| formula | symmetry | system | functional | remark | result |
|---|---|---|---|---|---|
| Au (gold) | No. 225 | substitutional iron dopant, 1 in every 27 substituted | PBEsol | - | lattice parameter a 4.069 Å; mean distance between the dopant and its 12 nearest neighbours 2.837 Å; change in average atomic volume -0.818 % |
| Ta6CN2 | No. 162 | - | LDA | - | average DOS within approximately ±0.4 eV of the Fermi level 0.333 states/eV per atom |
| cubic caesium cadmium bromide | - | - | r2SCAN | doubtful | reciprocal of the direction-averaged inverse hole effective mass 1.296 m0 |
| Ti2Pt2GeSi | R3m | Zr substituting for Ti (10-fold site), under -0.8% of biaxial strain in the (0001) plane ({111} on the underlying cubic axes), 1 in 8 | HSE06 | - | calculated maximum gap around the Fermi energy 1.604 eV; calculated E_LUMO − E_HOMO 1.604 eV |
| In2GaAl2As5 | No. 8 | (0 1 0) slab, 6.2 Å thick | LDA | - | conduction band minimum below the vacuum level 4.93 eV |
| As2Sb2SeTe5 | No. 6 | - | PBE+D3(BJ) | - | mean atomic volume 28.2 Å^3/atom |
| Cs2LiGaH6 | No. 164 | - | PBE | - | mean atomic volume 16.7 Å^3/atom |
| Ga4N3Cl3 | No. 8 | 2D sheet, 1-layer slab | PBE+D3(BJ) | doubtful | ionization potential 6.63 eV |
| MgSnGe4O6 | - | sheet | r2SCAN | doubtful | ionization potential 5.65 eV |
| C14 Laves phase MgZn2 | - | - | r2SCAN | - | average DOS within approximately ±0.4 eV of the Fermi level 0.246 states/eV per atom |
| Ge3Si | No. 187 | phosphorus-for-germanium substitution (site 1 of 3), 1 in every 24 substituted | LDA | - | substitutional energy 0.22 eV |
| PaBr4 | I41/amd | neutral Pa vacancy, 30-atom cell | PBEsol0 | - | total spin moment ms of the cell 1 Bohr magnetons; largest on-site spin moment 0.903 Bohr magnetons |